With harmonic transition-state theory on RPBE//rev-vdW-DF2, we obtain for the reaction IrCp(CO)2* → Ir(CO)2* + (Cp)* on Ir(111) precovered with 5.6 CO per nm² (1.61 nm² surface supercell) (remark: may be too fast, as any rise to the separated fragments isn't counted) a log10 γ (reaction probability per gas-phase collision with the surface, no blocking by the layer, 300 °C) of -16.8.

With DFT (r2SCAN), we obtain for an O atom (bonded to 3 In and 1 Ga; to 2 In and 1 Ga without the defect; 2.12 Å from the defect) at an O vacancy (charge +2; the missing O was bonded to 4 In; nearest metals In at 2.1 Å, In at 2.2 Å, In at 2.2 Å, In at 2.2 Å and Ga at 3.4 Å) in amorphous InGaO_x (In/Ga = 1/1) (remark: such values missed their lab check; a learned potential made the glass) a ¹⁷O quadrupolar coupling constant C_Q of 3.40 MHz and a η_Q of 0.52.

With transition-state theory on PBEsol, we obtain for Al/Hf(0001) (single adatom, B step, triangular microfacet) (remark: the same calculation in r2SCAN+rVV10 missed its lab check on barriers; the prefactor is assumed, and may be tenfold off; only a scale, as the barrier is under 3 kT) an exchange rate per path for step descent at 400 °C of 3.5e+11 s⁻¹.

Calculations on the recoil ejection of N from the surface of clean Mo(100) + 7.6 N/nm² (PKA: N with 4 N–Mo bonds to the surface, depth from topmost atom: 0.03 Å, E_PKA = 7.563 eV, direction: outward normal, cell: 0.79 nm², temperature: 0 K, one trajectory) with r2SCAN molecular dynamics yield a potential energy gain after 5.42 fs of 1.20 eV, a potential energy gain after 11.67 fs of 3.42 eV, a potential energy gain after 18.35 fs of 5.11 eV, a potential energy gain after 29.52 fs of 6.23 eV, a potential energy gain after 44.87 fs of 6.68 eV and a potential energy gain after 64.52 fs of 6.84 eV.

With PBEsol on rescaled r2SCAN geometries, we obtain for decohesion at a (001) layer of aluminum atoms substituting for molybdenum in tetragonal MoSi2 (I4/mmm) (C11b structure, 2.44 Al per nm² or 1 per 4 primitive cells of the plane, charge-neutral cell, cleaved between atomic planes 1.33 Å apart, Si-terminated on both sides) (remark: not checked against measurements) a change in relaxed cleavage energy per aluminum atom (energy of segregation from the crystal to the cleaved surface, negative means embrittlement) of -1.77 eV, a relative change in relaxed W_sep vs. the pure crystal of -13.2 % and an ideal work of separation to form two relaxed surfaces of 4.58 J/m².

With hybrid DFT (HSE06), we obtain for nitrogen replacing arsenic (NAs) in cubic Al4Sb3As (P-43m) (ordered phase of the alloy) an only thermodynamically stable charge state of 0.00 e.

With DFT (r2SCAN), we obtain for an O atom (bonded to 2 In and 2 Ga at 1.83 to 2.22 Å) in amorphous oxide with a metal composition of In:Ga:Zn = 3:2:1 (quenched structure 5, no defects) (remark: such values missed their lab check; a learned potential made the glass) a ¹⁷O quadrupolar coupling constant C_Q of -3.01 MHz and a η_Q of 0.24.

With LAK ΔSCF on r2SCAN geometries, we obtain for a Ga atom (neighbours O at 1.86, 1.88, 1.92, 2.01, 2.12 and 2.17 Å; nearest metal Ga at 2.93 Å; 3.55 Å from the defect) at interstitial H (charge +1; as a hydroxyl; nearest metals Ga at 2.4 Å, Ga at 2.5 Å, Zn at 2.5 Å, Ga at 2.6 Å and Ga at 3.4 Å) in amorphous Ga-Zn oxide (Ga:Zn = 2:1) (remark: not checked against measurements; a learned potential made the glass; includes a lasting rearrangement of the glass; without the cell's charged background, about 0.2 eV higher per unit of positive charge) a Ga 2p core-level shift (CLS) from the mean Ga binding energy in the pristine film of -0.47 eV.

Calculations on arsenic replacing tellurium (AsTe) in cubic ZnTe (F-43m) (charge -1, defect conc. 1E20 cm-3, w/o free-carrier scattering) with PBEsol (partly with r2SCAN force constants) + T-matrix and Boltzmann transport (remark: the same calculation in r2SCAN missed its lab check on dopants that give free carriers; the defect's scattering is probably a little low) yield a lattice contribution to the thermal conductivity at 200 K of 30.4 W m-1 K-1, a lattice contribution to the thermal conductivity at 400 K of 13.6 W m-1 K-1 and a lattice contribution to the thermal conductivity at 600 K of 8.08 W m-1 K-1.

With transition-state theory on HSE06-D3(BJ)//r2SCAN+rVV10, we obtain for the reaction S-H* + SiH3(NiPr2) → S-SiH3* + HNiPr2 (first ligand exchange) on mixed SH- and H-terminated Ge(100)-(2×1), one of each on every dimer, SH all on one side of the dimer row (surface cell area 1.28 nm²) (remark: r2SCAN+rVV10 missed its lab check on barriers) a log10 k (s⁻¹) for barrier crossing from the adsorbed state, 100 °C of 7.5, a log10 k (s⁻¹) for barrier crossing from the adsorbed state, 200 °C of 8.4, a log10 k (s⁻¹) for barrier crossing from the adsorbed state, 300 °C of 9.1 and a log10 k (s⁻¹) for barrier crossing from the adsorbed state, 400 °C of 9.5.

With transition-state theory on PBEsol with r2SCAN+rVV10's prefactor, we obtain for a single W adatom on Cu(111) with Mg in a quarter of its top layer (remark: not checked against measurements; functionals disagree on its spin; the added element's arrangement is assumed; the prefactor is assumed, and may be tenfold off) a single-path rate of place exchange between adatom and surface atom at 25 °C of 0.49 s⁻¹, a single-path rate of place exchange between adatom and surface atom at 100 °C of 180 s⁻¹, a single-path rate of place exchange between adatom and surface atom at 250 °C of 140000 s⁻¹ and a single-path rate of place exchange between adatom and surface atom at 400 °C of 5.9e+06 s⁻¹.

With ωB97X-D3(BJ), we obtain for the transition state of the gas-phase ligand exchange Pt(CH3)2(cod) + TiCl4 → Pt(CH3)(cod)Cl + Ti(CH3)Cl3 (singlet path; cod: 1,5-cyclooctadiene) a length of the breaking Pt–C bond of 2.44 Å, a Mayer bond order (MBO) of the Pt–C bond being broken of 0.27, a length of the breaking Ti–Cl bond of 2.37 Å, a Mayer bond order (MBO) of the Ti–Cl bond being broken of 0.76, an incipient Pt–Cl bond distance of 2.47 Å and a Mayer bond order of the incipient Pt···Cl bond of 0.38.

With DFT (r2SCAN), we obtain for the sulfur-tin pair (SO–SnSi) in low quartz (SiO2) (spin magnetic moments of 0 and 1 μB in charge states +2 and +1, respectively, metastable in charge state +2) (remark: it has rearranged away from the named sites; one charge is never the lowest (negative U); one charge would lose its carrier to a band; one vibration describes it poorly; such barriers missed their lab check, and real ones can be far lower) a classical activation energy for hole capture at charge +1, from the CC diagram of 1.60 eV.

Calculations on gaseous Sb(OH)(OiPr)2 (name: hydroxodiisopropoxoantimony) with binary-encounter-Bethe (BEB) theory on Hartree-Fock orbitals with an ωB97M-V threshold (remark: not checked against measurements) yield an electron-impact TICS at 70 eV of 23.3 Å², an electron-impact TICS at 100 eV of 23.2 Å², an electron-impact TICS at 200 eV of 18.9 Å², an electron-impact TICS at 500 eV of 11.3 Å² and an electron-impact TICS at 1000 eV of 6.87 Å².

Calculations on the transition state of the gas-phase protolysis NiCl2 + PH3 → Ni(PH2)Cl + HCl (triplet path) with ωB97X-D3(BJ) yield an incipient H–Cl bond distance of 1.44 Å and a Mayer bond order of the incipient H···Cl bond of 0.62.

Calculations on an O atom (bonded to 1 In and 3 Zn; 3.33 Å from the defect) at interstitial H (charge -1; as H on metal; nearest metals Ga at 1.8 Å, In at 1.9 Å, Ga at 2.6 Å, In at 2.8 Å and Zn at 3.5 Å) in InGaZnO4 (amorphous, quench rate = 3 K/ps) with DFT (r2SCAN) (remark: such values missed their lab check; a learned potential made the glass; usually not the lowest form at this charge; includes a lasting rearrangement of the glass) yield a ¹⁷O quadrupolar coupling constant C_Q of -3.36 MHz and a η_Q of 0.66.

With r2SCAN-D4/SMD//B3LYP-D4, we obtain for the aqueous cleavage of the Si-O bond of SiF3-OSi(OH)3 (a cluster model of SiO2) by F⁻ (1 further explicit water, etchant at 1 mol/L, associative path) (remark: this method missed its lab check; with so few waters the separated reactants lie too high, so the etchant seems too reactive) a Gibbs free energy of the product complex relative to the separated reactants at 25 °C of -71.9 kJ mol⁻¹.

Calculations on an interstitial iodine atom (I_i) in cubic W (Pm-3n) (HI and H2 partial pressures of 1 bar each, compound formation neglected) with PBEsol on rescaled r2SCAN geometries (remark: not checked against measurements; the small cell strains the interstitial, raising its energy) yield a log10 of the equilibrium concentration of dissolved I in atoms per host atom at 100 °C of -157.3, a log10 of the equilibrium concentration of dissolved I in atoms per host atom at 400 °C of -89.6 and a log10 of the equilibrium concentration of dissolved I in atoms per host atom at 800 °C of -58.1.

Calculations on C-doped InSb (F-43m, 4.5×10²⁰ cm⁻³, 3.12% of Sb sites substituted) (ordered neutral dopants, r2SCAN+rVV10 lattice parameters of the pristine host, spin-orbit coupling neglected) with LAK on r2SCAN geometries (remark: the same calculation in HSE06 missed its lab check) yield a calculated dopant-induced band-gap change ΔE_g between host-derived band edges of -0.246 eV.

With r2SCAN+rVV10, we obtain for supported Sn_4 cluster on bare β-phase Si3N4(0001) (before reaction with the surface) (remark: this method missed its lab check; the surface is metastable, as it has a lower form) an energy of the heaped or upright form relative to the flat-lying form of 1.17 eV.

With rev-vdW-DF2, we obtain for the elementary step CH3OH* → CH2OH* + H* on CH2CHCH2-covered Rh(211) with 2.8 preadsorbed CH2CHCH2 per nm² (1.07 nm² surface supercell) (remark: this method missed its lab check on clean surfaces' barriers; any barrier to entering the layer is left out) a transition-state level on the energy profile, with the gas-phase reactant as zero of 0.10 eV.

Calculations on an O atom (bonded to 1 In, 1 Ga and 2 Zn; 3.65 Å from the defect) at interstitial H (charge +1; as a hydroxyl; nearest metals Zn at 2.4 Å, Zn at 2.4 Å, In at 2.6 Å, Ga at 2.7 Å and In at 2.9 Å) in amorphous In-Ga-Zn oxide (In:Ga:Zn = 5:1:6) with DFT (r2SCAN) (remark: such values missed their lab check; a learned potential made the glass) yield a ¹⁷O quadrupolar coupling constant C_Q of -3.20 MHz and a η_Q of 0.71.

With DFT (r2SCAN), we obtain for the rearranged defect that replaces one Ti with B in orthorhombic TiSi (Pnma) (remark: not checked against measurements) a formation energy relative to that of interstitial B next to a vacancy of Ti of -0.21 eV.

With LAK ΔSCF on r2SCAN geometries, we obtain for an In atom (with a share of the trapped electrons; neighbours O at 2.15, 2.19, 2.20 and 2.57 Å; nearest metal In at 2.93 Å; 1.46 Å from the defect) at an O vacancy (charge 0; the missing O was bonded to 2 In and 1 Ga; nearest metals In at 1.5 Å, In at 2.0 Å, Ga at 2.1 Å, Ga at 3.2 Å and Zn at 3.4 Å) in amorphous oxide with a metal composition of In:Ga:Zn = 2:1:2 (remark: not checked against measurements; a learned potential made the glass) an In 3d core-level shift (CLS) from the mean In binding energy in the pristine film of -0.27 eV.

Calculations on the loss of one H atom from adsorbed HfH(NH)F to the Hf/N-terminated HfN(100) surface, leaving Hf(NH)F* and H* with RPBE//rev-vdW-DF2 (remark: this method puts whole depositions too far uphill) yield a ΔE_rxn (species adsorbed separately) of 0.56 eV.

With DFT (r2SCAN), we obtain for the carbon-niobium pair (CO–NbZr) in m-ZrO2 (charge +3, on the O site with 3 Zr at 2.05 to 2.16 Å, atom: O with 1 C at 1.49 Å, 1 Nb at 2.13 Å and 2 Zr at 2.36 to 2.51 Å, 1.5 Å from the defect) a QTAIM atomic charge of O in the ground state of -1.18 e and a Bader charge difference Δq of O (defective minus pristine crystal) of 0.12 e.

With DFT (r2SCAN), we obtain for an O atom (bonded to 4 Ga; 2.77 Å from the defect) at interstitial H (charge -1; as H on metal; nearest metals Ga at 1.6 Å, Ga at 2.8 Å, Ga at 2.9 Å, Ga at 3.0 Å and Ga at 3.2 Å) in amorphous Ga2O3 (a-Ga2O3) (remark: not checked against measurements; a learned potential made the glass; usually not the lowest form at this charge; without the cell's charged background, about 0.2 eV higher per unit of positive charge; with the core hole its sign may differ) an initial-state O 1s core-level binding energy shift relative to the O average in the defect-free film of -0.17 eV and an O 1s binding energy shift in the initial-state approximation, relative to the same atom without the defect of -0.48 eV.

Calculations on the recoil ejection of HfF from the surface of fluorinated monoclinic HfO2(001), with 7.6 bridging F per nm², then modified (O replaced by 2 F: 0.9 per nm²) (kick along the outward normal to the group HfF as a whole, which has 3 Hf-O and 3 Hf-F bonds to the surface and whose Hf lies 1.70 Å below the highest atom, 1.06 nm² cell at 0 K) with DFT (r2SCAN) yield a mean Bader charge ⟨q_O⟩ of its bonding partners before the recoil of -1.32 e.

With hybrid DFT (HSE06), we obtain for hafnium replacing titanium (HfTi) in anatase (TiO2) a minimum Hf–O interatomic distance in charge state 0 of 2.02 Å and an off-center displacement of Hf (charge state 0) of 0.00 Å.

Calculations on the indium-chromium pair (In_Si–Cr_i) in diamond cubic Si (Fd-3m) (lowest-energy configuration for each charge state) with DFT (r2SCAN) yield a lowest principal elastic dipole moment at charge 0 (positive sign: defect expands the lattice) of 9.9 eV, a second-largest principal component of the elastic dipole tensor for charge state 0 (positive if the defect expands the lattice) of 9.9 eV and a largest principal value of the elastic dipole tensor in charge state 0 (positive for lattice expansion) of 12.6 eV.

Calculations on an O atom (neighbours Ga at 1.86 Å (which has 4 O), In at 2.09 Å (5 O), In at 2.13 Å (5 O)) in amorphous In-Ga-Zn oxide (In:Ga:Zn = 3:1:2) (defect-free, quenched sample 5, 1 eV broadening, energy scale calibrated to ZnO's measured peak) with r2SCAN with a full core hole (remark: not checked against measurements; a learned potential made the glass) yield a peak absorption cross section at the oxygen K edge (1st peak out of 3) of 1.07 Mb, an absolute height of the 2nd of 3 peaks in the oxygen K-edge absorption spectrum of 0.77 Mb and an absolute height of the 3rd of 3 oxygen K-edge absorption peaks of 0.56 Mb.

Calculations on Bi solute in hexagonal Zr (P63/mmc) with optB86b-vdW on r2SCAN geometries (remark: the same calculation in r2SCAN missed its lab check on differences between solutes) yield an activation energy for vacancy-mediated diffusion at equilibrium, referenced to the most stable site of 2.62 eV.